According to PBE, HfSiC2 (space group R3m, rhombohedral) (remark: doubtful) has a mean electron mass of 0.57 m_e.
At the PBEsol level, CoNiGeSi (space group P2_1, monoclinic) ([010] axis strained uniaxially by +3%) shows a volume of 11.6 Å³/atom.